Computed values

HSE run on orthorhombic Rb₂CuTaSe₄ [Fddd, No. 70], (010) facet, t_film = 13.8 Å finished: calculated E_gap = 2.41 eV
r2SCAN+rVV10 run on monoclinic Ge₂ZrF₈ [C2/m, No. 12], atomically thin sheet, 1L finished: calculated E_gap = 4.99 eV
GGA-PBEsol run on In3Ga2P3Sb2 [Cm] finished: calculated E_gap = 0.00 eV
HSE run on trigonal Sc₂Pd₃Al [P-3m1, No. 164], (10-10) facet, t_film = 11.7 Å finished: calculated E_gap = 0.00 eV
TASK run on tetragonal LaCoBN [P4/nmm, No. 129], (100) facet, t_film = 16.6 Å finished: calculated E_gap = 0.00 eV
v2-sregTM run on tetragonal Au₅Cu₃ [P4/mmm, No. 123] finished: calculated E_gap = 0.00 eV
HSE run on monoclinic NbW₂S₄Te₂ [Cm, No. 8], atomically thin sheet, 1L finished: calculated E_gap = 0.00 eV
HSE run on CaPb2Te3, (010) film, about 10 Å thick finished: calculated E_gap = 1.51 eV
HISS run on orthorhombic CdSe [Pmmn, No. 59], (100) facet, t_film = 4.3 Å finished: calculated E_gap = 3.13 eV; vs measured: bulk CdSe (phase not stated): band gap = 1.74 eV (direct, approximate)
GGA-PBEsol run on orthorhombic Ti₅VRh₆ [Immm, No. 71], (010) facet, t_film = 10.3 Å finished: calculated E_gap = 0.00 eV
HSEsol run on orthorhombic ZrCoGe [Pnma, No. 62] finished: calculated E_gap = 0.00 eV
HSE run on orthorhombic ordered Cs₀.₅Rb₀.₅Na₂As₀.₇₅P₀.₂₅ [Fmm2, No. 42] finished: calculated E_gap = 0.66 eV
DFT-LDA run on Cs2PbCl6 [P-3m1], (10-10) surface, 6.3 Å film finished: calculated E_gap = 1.56 eV
HSEsol run on orthorhombic Y₂AgSe [Cmcm, No. 63] finished: calculated E_gap = 0.00 eV
GGA-PBEsol run on triclinic Pd₈Ni₃Pt [P1, No. 1] finished: calculated E_gap = 0.00 eV
HSE run on monoclinic Ca₅Au₂ [C2/c, No. 15], (001) facet, t_film = 11.4 Å finished: calculated E_gap = 0.00 eV
HISS run on monoclinic CaSb₂O₄ [C2/m, No. 12] finished: calculated E_gap = 4.05 eV
HSE03 run on PtAg3 [Pm-3m], (311) surface, 4.8 Å film finished: calculated E_gap = 0.00 eV
HSEsol run on orthorhombic La₃Rh₂InGa₂ [Amm2, No. 38] finished: calculated E_gap = 0.00 eV
GGA-PBEsol run on tetragonal LuTaO₄ [I4₁/a, No. 88] finished: calculated E_gap = 4.23 eV
HSE run on monoclinic Pb₂SnSTeSe [Cm, No. 8] finished: calculated E_gap = 0.74 eV
GGA-PBEsol run on tetragonal MgPt₂Al [I4/mmm, No. 139], (100) facet, t_film = 6.1 Å finished: calculated E_gap = 0.00 eV
HSE06+D3(BJ) run on monoclinic La₂MoSTe₄ [Pm, No. 6] finished: calculated E_gap = 0.00 eV
HSE run on orthorhombic Al₂GeO₅ [Cmcm, No. 63] finished: calculated E_gap = 6.00 eV
HSE run on tetragonal RuNi₈ [I4/mmm, No. 139], (110) facet, t_film = 10.5 Å finished: calculated E_gap = 0.00 eV
GGA-PBEsol run on orthorhombic Sn₃O₄ [Pbam, No. 55], (100) facet, t_film = 10.9 Å finished: calculated E_gap = 1.02 eV; vs measured: Sn3O4 (phase not stated): optical gap = 2.62 eV (hydrothermally grown microspheres)
sX-LDA run on Ba₂OHI, (100) surface slab, around 12 Å in thickness, indices relative to the ordered structure's axes finished: calculated E_gap = 3.61 eV
HSE06+D3 run on Mg2Al2S3Te2 [P-3m1], sheet, 1 layer finished: calculated E_gap = 3.24 eV
HSE run on MgSn2Sb2 [Cmc21], (110) surface, 9.1 Å film finished: calculated E_gap = 0.29 eV
HISS run on tetragonal SnTe₂ [P4₂/nmc, No. 137] finished: calculated E_gap = 0.65 eV
r²SCAN run on orthorhombic Ba₂MgAsSb [Cmc2₁, No. 36], (100) facet, t_film = 4.7 Å finished: calculated E_gap = 1.31 eV
HSEsol run on trigonal ZrGe₂O₆ [P-31m, No. 162] finished: calculated E_gap = 5.28 eV